Calculated properties

Formula	Symmetry	Case	Method	Remark	Electron affinity (EA) [eV]
(100) O3 V1 Zn1 surface	Pnma, orthorhombic	10.2 Å film	r2SCAN meta-GGA	-	4.71
Ba2MgAsSb	-	(100) film, about 10 Å thick (on the ordered crystal's own axes)	PBEsol+D3(BJ)	-	2.23
InGaNSb	Pmn21	(100) surface, 7.6 Å film	GAM	-	3.99
SrFeO2Cl	C2/m	(010) surface, 7.8 Å film	r2SCAN meta-GGA	not the ground state	3.50
(001) In1 Ir1 O4 surface	P2/c, monoclinic	5.3 Å film	HISS+SOC	doubtful	5.44
(100) Au1 Fr1 Se1 surface	Cmcm, orthorhombic	10.9 Å film	DFT (PBEsol)	-	2.57
Br1 Sb1 Sr2	-	(001)-cut slab, about 10 Å thick ({100} on the underlying cubic axes), with As for the outermost Sb	MS-B86bl	-	1.95
YCuMnTe3	Cmcm	sheet, 2 layers	HSE06 hybrid DFT	doubtful	4.37
(100) Bi1 Ca2 Pd2 surface	C2/c, monoclinic	9.7 Å film	r²SCAN+SOC	-	2.62
(100) Ac1 H1 O2 surface	P2$_1$, monoclinic	12.7 Å film	HSE06 hybrid DFT	-	1.00
Hf1 S3 Se3 Sn2	-	$\mathrm{Sn_{Se}}$[0] defect (next to 2 Hf and 1 Sn) in a sheet, 27-atom cell	HISS	doubtful	5.37
S1 Se1 Sn1 Zn1	P3m1, trigonal	free-standing 2D crystal, 2 layers	HISS	doubtful	3.77
MgCuP	P63mc	(10-10) surface, 6.8 Å film	DFT-LDA	-	4.58
(010) Se1 Te4 Zn5 surface	Cm, monoclinic	4.2 Å film	BEEF-vdW	-	3.35
(11$\bar{2}$0) As2 K2 Pb1 Sn1 surface	P3m1, trigonal	10.5 Å film	HSE06 hybrid DFT	-	2.82
(010) gamma-cesium lead iodide surface	-	9.5 Å film	HSE06 hybrid DFT	-	2.64
(100) C2 Ge1 Si3 surface	Pmn2$_1$, orthorhombic	9.3 Å film	DFT (PBEsol)	-	4.83
(100) K2NiF4-type dicalcium silicate surface	-	5.3 Å film	PBEsol+D3(BJ)	-	1.82
CsPdO6I	P312	(11-20) surface, 10.3 Å film	r²SCAN+D3(BJ)-ATM	-	5.60
(100) Cd5 S1 Se4 surface	Immm, orthorhombic	3.9 Å film	DFT-LDA	-	4.29
Rb2Au2SeTe	Amm2	(010) surface, 3.5 Å film	DFT (PBEsol)	doubtful: the cells may differ in a second way, such as a distortion that only some of them made, so their differences needn't come from the stated change	2.66
Cd3ZnS4	R3m	(11-20) surface, 6.0 Å film	DFT (PBEsol)	-	4.04
(100) Ba1 N2 Zr1 surface	P4/nmm, tetragonal	6.2 Å film	HSE06 hybrid DFT	-	1.33
Ga3 In3 Se1 Te5	Cm, monoclinic	free-standing 2D crystal, 2 layers	rVV10	doubtful	4.26
(100) Al1 O6 Ta2 surface	P4$_2$/mnm, tetragonal	9.3 Å film	HSE03	-	3.83
(100) As3 Ba1 surface	P2$_1$/c, monoclinic	12.9 Å film	r2SCAN meta-GGA	-	2.37
(010) Ga2 N1 P1 surface	Cm, monoclinic	8.8 Å film	DFT (PBEsol)	-	4.39
Sb1 Se3 Si1	R$\bar{3}$, rhombohedral	free-standing 2D crystal, 2 layers	r²SCAN+D3(BJ)-ATM+SOC	-	4.29
ZrTeHI	R3m	sheet, 1 layer	r²SCAN-L	doubtful	2.75
Ca2 Cd1 I6	P$\bar{3}$1m, trigonal	free-standing 2D crystal, 4 layers	DFT-LDA	doubtful: the result may owe much to the strain of another method's geometry	4.23
(110) Ba2 Bi1 Fe1 O6 surface	Fm$\bar{3}$m, cubic	5.8 Å film	r²SCAN+rVV10	not the ground state	4.31
PtSi	-	(101) film, about 8 Å thick, with Ni for the outermost Pt	HSE06 hybrid DFT	doubtful	4.47